Calculated properties

| Crystal | Symmetry | System | Functional | Result |
|---|---|---|---|---|
| SrRh<sub>2</sub>O<sub>4</sub> | P2/m | temperature: 300, grain: 20 | Boltzmann equation in PET-MAD, on a structure that the potential relaxed and DFT didn't | average lattice thermal conductivity at 300 K from the Boltzmann transport equation with a machine-learned potential 16.52 W/(m K); largest principal value of the lattice thermal conductivity tensor at 300 K (machine learning interatomic potential, phonon BTE) 25.34 W/(m K); κ<sub>L</sub> along the lowest-κ direction at 300 K (MLIP, BTE) 6.43 W/(m K); max-to-min anisotropy ratio of the phonon thermal conductivity at 300 K from BTE calculations with a machine-learned force field 3.94; MLIP-BTE average κ<sub>lat</sub> at 300 K with no isotope scattering 16.59 W/(m K); phonon ⟨Γ/ω⟩ at 300 K (MLIP, BTE) 1.0 % |
| TlNbF<sub>6</sub> | R-3 | - | r2SCAN+rVV10 | ρ<sub>calc</sub> 5.54 g cm⁻³; decomposition energy (negative if stable) -47 meV/atom; cohesive energy of the solid 4.92 eV per atom |
| RbIrPbH<sub>6</sub> | F-43m | - | PBEsol | ρ<sub>calc</sub> 6.89 g cm⁻³ |
| Mn<sub>3</sub>SbN (manganese antimony nitride) | P-4m2 | - | r2SCAN, from the Fermi surface | average plasma frequency ω<sub>p</sub> 2.16 eV |